r²SCAN+rVV10 run on polar o-HfO2 with 9.38% of the cations replaced by Ce, stress-free, one quasi-random Hf29Ce3O64 cell (remark: not checked against measurements) finished: bulk modulus (Voigt–Reuss–Hill average) = 223 GPa, shear modulus G (VRH) = 112 GPa
r2SCAN meta-GGA run on m-O2Zr, Zr-site Al neighboring an interstitial F atom, charge -2, on the O site with 3 Zr at 2.05 to 2.16 Å finished: q_Bader(O) for one atom 3.0 Å from the defect center = -1.31 e, q_Bader(O) for one atom 3.1 Å from the defect center = -1.33 e, q_Bader(O) for one atom 3.2 Å from the defect center = -1.29 e, q_Bader(O) for one atom 3.3 Å from the defect center = -1.28 e, q_Bader(Zr) for one atom 3.4 Å from the defect center = 2.68 e, q_Bader(O) for one atom 3.5 Å from the defect center = -1.28 e
transition-state theory on rev-vdW-DF2//r²SCAN+rVV10 run on bare Ru(0001), reaction Ta(NMe2)5 → C10H29N5Ta* + H* (by C-H scission; Ta(NMe2)5 = pentakis(dimethylamido)tantalum) at a full inhibitor layer of (dimethylamino)trimethylsilane (bound by SiMe3(NMe2) → SiC5H14N* + ½ H2; 1.9 per nm²), 1.57 nm² cell, gas at 10 Pa (remark: not checked against measurements; an unconfirmed saddle; assumes that the H is carried off; the inhibitors move aside, over an unknown barrier; with estimated vibrations) finished: log10 of the net rate per site in s⁻¹ at 150 °C, for this reaction in the absence of competing ones = -9.3, log10 of the net rate per site in s⁻¹ at 250 °C, for this reaction in the absence of competing ones = -8.6, log10 of the net rate per site in s⁻¹ at 350 °C, for this reaction in the absence of competing ones = -8.1
rev-vdW-DF2//r²SCAN+rVV10 run on clean GaP(001) with the (2×4) mixed-dimer reconstruction, neutral Zn atom on Ga's site, 2.36 nm² cell (remark: r2SCAN+rVV10 missed its lab check) finished: segregation energy from the 6th layer to the outermost layer, negative when segregation is favoured = 0.14 eV, segregation energy from the sixth atomic layer to the second atomic layer (a fourfold site next to one cation) (negative if favourable) = -0.04 eV, segregation energy from the sixth atomic layer to the second atomic layer (a fourfold site next to two cations) (negative if favourable) = -0.03 eV, segregation energy from the sixth atomic layer to the second atomic layer (a threefold site next to one cation) (negative if favourable) = -0.27 eV, fourth-layer segregation energy, referenced to the sixth layer, negative if favourable = -0.18 eV
HSE06-D3(BJ)//r²SCAN+rVV10 run on hydroxylated monoclinic HfO2(001), with 7.6 bridging OH per nm², reaction O-H* + HfCl4 → O-HfCl3* + HCl (first ligand exchange), 1.06 nm² cell (remark: r2SCAN+rVV10 missed its lab check on barriers; a higher saddle may lie on the way; a lower path may exist; the saddle covers only a later part of the step) finished: barrier height referenced to the adsorbed state = 1.48 eV, transition state energy with respect to the isolated reactants = -1.58 eV, ΔE‡_rev (adsorbed products) = 0.66 eV
r²SCAN+rVV10 run on Ti(NMe2)4 adsorbed on bare Ti(0001), coverage 0.84 per nm², intact (remark: the slab's magnetism is unchecked; the slab's magnetism is probably much exaggerated; at best metastable, as a reacted form is lower in r2SCAN+rVV10) finished: adsorbate-induced work-function shift, Δφ = -1.11 eV, adsorbate magnetic moment, Hirshfeld spin analysis, magnitude = 1.44 μB
LAK on r²SCAN geometries run on reduced-density amorphous InGaZnO4 (ρ = 4.75 g cm⁻³), Ga atom (bonded to 4 O at 1.81 to 1.91 Å), defect-free, quenched sample 5 (remark: such values missed their lab check; a learned potential made the glass) finished: ⁷¹Ga quadrupole coupling constant (C_Q) = 12.6 MHz
B2GP-PLYP-D3(BJ)//ωB97X-D3(BJ) run on SH⁻ formation from AsH2(SH) by gas-phase DEA with loss of neutral AsH2 (remark: not checked against measurements) finished: 0 K thermochemical limit for the reaction = 0.32 eV